A Si atom (bonded to 3 H and N; Si-N 1.74 Å) of intact adsorbed trisilylamine on pristine surface of amorphous InGaZnO$_4$ (adsorption density 0.86 nm⁻²) was studied in HSE06 ΔSCF on r²SCAN+rVV10 geometries (remark: not checked against measurements; one small patch, and a learned potential made the glass; at best metastable, as a reacted form is lower), where its chemical shift of the silicon 2p3/2 binding energy relative to silicon bound to 3 H and N in SiH$_3$(NSi$_2$H$_6$) vapour equals -0.07 eV.
A Si atom (in a molecule with no bond to the surface; bonded to H and 3 N) of intact adsorbed SiH(NMe2)3 on amorphous SiO$_2$ bearing 4.1 OH groups per square nanometer (adsorption density 0.69 nm⁻²) was studied in PBEsol ΔSCF on r²SCAN+rVV10 geometries (remark: not checked against measurements; one small patch, and a learned potential made the glass; the surface is metastable, as it has a lower form), where its core-level Si 2p3/2 binding-energy shift (relative to Si bonded to H and 3 N in gaseous SiH(NMe2)3) equals 0.54 eV.
A Si atom (in Cl4Si2; bonded to 2 Cl and Si, and to O of the surface; one of 2 alike) of reacted Si2Cl6 (split into Cl4Si2 (on O) and 2 × Cl (on Mo)) on (110) surface of molybdenum with a 2×1 superstructure of oxygen in threefold hollows at half-monolayer coverage (adsorption density 0.89 nm⁻²) was studied in r²SCAN ΔSCF on r²SCAN+rVV10 geometries (remark: not checked against measurements; other products may be lower), where its binding-energy shift ΔE$_B$ of the Si 2p3/2 level from that of Si bound to 3 Cl and one Si in gaseous Si$_2$Cl$_6$ after addition of the adsorbate-free surface's work function φ equals -1.51 eV, its Si 2p3/2 BE shift due to initial-state effects (reference: Si attached to 3 Cl and one other Si in an isolated Si$_2$Cl$_6$ molecule, after addition of the work function of the surface without adsorbate) equals 0.27 eV and its final-state contribution to the Si 2p3/2 core-level shift relative to Si bonded to 3 Cl and Si in gas-phase Si$_2$Cl$_6$ after adding the work function of the adsorbate-free surface equals -1.78 eV.
A Si atom (in Br3Si; bonded to 3 Br, and to Ni of the surface) of reacted SiBr4 (split into Br3Si (on Al and Ni) and Br (on Al and Ni)) on bare, unpassivated (110) NiAl (adsorption density 1.08 nm⁻²) was studied in PBEsol ΔSCF on r²SCAN+rVV10 geometries (remark: not checked against measurements; other products may be lower), where its Si 2p3/2 binding energy shift relative to Si bonded to 4 Br in gas-phase SiBr$_4$, with the work function of the adsorbate-free surface added equals -3.34 eV.
A Si atom (bonded to 4 Br) of intact adsorbed SiBr4 on bare RuAl(110) (coverage 1.00 per nm²) was studied in r²SCAN ΔSCF on r²SCAN+rVV10 geometries (remark: not checked against measurements; at best metastable, as a reacted form is lower), where its Si 2p3/2 binding energy shift relative to Si bonded to 4 Br in gas-phase SiBr$_4$, with the work function of the adsorbate-free surface added equals -2.51 eV, its Si 2p3/2 BE shift due to initial-state effects, relative to Si with bonds to 4 Br in SiBr$_4$ vapor, with the adsorbate-free surface's WF added equals 0.61 eV and its Si 2p3/2 binding-energy shift due to final-state effects, relative to silicon bonded to 4 bromine atoms in gaseous SiBr$_4$, after adding the work function of the surface without adsorbates equals -3.12 eV.
Within r²SCAN ΔSCF on r²SCAN+rVV10 geometries, a Si atom (in Cl3Si; bonded to 3 Cl, and to 2 Ru of the surface) of reacted SiCl4 (split into Cl3Si (on Ru) and Cl (on Ru)) on bare Ru(0001) (coverage 0.99 per nm²) (remark: not checked against measurements; other products may be lower) is found to have a Si 2p3/2 binding energy shift relative to Si bonded to 4 Cl in gas-phase SiCl$_4$, with the work function of the adsorbate-free surface added of -3.77 eV, a Si 2p3/2 BE shift due to initial-state effects, relative to Si with bonds to 4 Cl in SiCl$_4$ vapor, with the adsorbate-free surface's WF added of -0.90 eV and a Si 2p3/2 binding-energy shift due to final-state effects, relative to silicon bonded to 4 chlorine atoms in gaseous SiCl$_4$, after adding the work function of the surface without adsorbates of -2.87 eV.
A Si atom (bonded to 2 H and I, and to N of the surface) of intact adsorbed SiH2I2 on NH$_2$/NH-terminated a-Si$_3$N$_4$ (4.3 NH$_2$ nm⁻², 4.3 NH nm⁻²) (adsorption density 0.86 nm⁻²) was studied in PBEsol ΔSCF on r²SCAN+rVV10 geometries (remark: not checked against measurements; one small patch, and a learned potential made the glass; the surface is metastable, as it has a lower form; partly dissociated, with a bond stretched by over 18%), where its chemical shift of the silicon 2p3/2 binding energy relative to Si with 2 H and 2 I neighbours in SiH$_2$I$_2$ vapour equals -2.89 eV.
A Si atom (in Cl5Si2; bonded to 3 Cl and Si) of reacted Si2Cl6 (split into Cl5Si2 (on Co) and Cl (on Co and Si)) on clean CoSi$_2$(111) with the surface stacking sequence Si/Co/Si (adsorption density 0.91 nm⁻²) was studied in RPBE ΔSCF on r²SCAN+rVV10 geometries (remark: not checked against measurements; other products may be lower), where its binding-energy shift ΔE$_B$ of the Si 2p3/2 level from that of Si bound to 3 Cl and one Si in gaseous Si$_2$Cl$_6$ after addition of the adsorbate-free surface's work function φ equals -2.31 eV.
Within PBEsol ΔSCF on r²SCAN+rVV10 geometries, a Si atom (in C4H13N2Si; bonded to H and 2 N, and to Si of the surface) of reacted SiH(NMe2)3 (split into C4H13N2Si (on Si) and C2H6N (on Si)) on bare Si(100), with buckled dimers (p(2×2)) (coverage 0.85 per nm²) (remark: not checked against measurements; other products may be lower) is found to have a core-level Si 2p3/2 binding-energy shift (relative to Si bonded to H and 3 N in gaseous SiH(NMe2)3) of 0.01 eV.
Within PBEsol ΔSCF on r²SCAN+rVV10 geometries, a Si atom (in Br3Si; bonded to 3 Br, and to 3 O and Al of the surface) of reacted SiBr4 (split into Br3Si (on Al and O) and Br (on Al)) on bare α-Al$_2$O$_3$ (0001) substrate (adsorption density 0.73 nm⁻²) (remark: not checked against measurements; other products may be lower) is found to have a Si 2p3/2 core-level shift with respect to Si bound to 4 Br atoms in gaseous SiBr$_4$ of -0.97 eV.
Within PBEsol ΔSCF on r²SCAN+rVV10 geometries, a Si atom (in C3H9Si; bonded to 3 C, and to Al of the surface) of the adsorbed product of the step SiMe3(NMe2) → SiMe3* + NMe2* on clean Al(111) (adsorption density 0.91 nm⁻²) (remark: not checked against measurements; the product may have lower forms) is found to have a core-level Si 2p3/2 binding-energy shift (relative to Si bonded to N and 3 C in gaseous SiMe3(NMe2), after adding the adsorbate-free surface's work function) of -2.33 eV.
A Si atom (bonded to 3 C and Cl) of intact adsorbed SiMe3Cl on Ir(111), with a quarter layer of O in fcc hollows (2×2) (coverage 0.98 per nm²) was studied in r²SCAN ΔSCF on r²SCAN+rVV10 geometries (remark: not checked against measurements; at best metastable, as a reacted form is lower), where its binding-energy shift ΔE$_B$ of the Si 2p3/2 level from that of Si bound to 3 C and Cl in gaseous (CH3)3SiCl after addition of the adsorbate-free surface's work function φ equals -0.29 eV, its initial-state part of the Si 2p3/2 shift (relative to Si bonded to 3 C and Cl in gaseous SiMe3Cl, after adding the adsorbate-free surface's work function) equals 1.43 eV and its final-state (screening) part of the Si 2p3/2 shift (relative to Si bonded to 3 C and Cl in gaseous SiMe3Cl, after adding the adsorbate-free surface's work function) equals -1.72 eV.